DFT results

When O/H-Ge(110) (one H atop every surface Ge, 26.5 O per nm²) (1.36 nm² slab cell) is calculated with r²SCAN+rVV10 (remark: a rebuilt layer, which a real surface needn't reach; from a provisional projection), the mean ICOHP in the starting surface of the germanium–germanium back bonds that remain intact, surface Ge subsequently bonded to 3 added O is -5.31 eV and the mean ICOHP of the intact Ge–Ge back bonds after modification, for surface Ge bonded to 3 added O is -5.46 eV.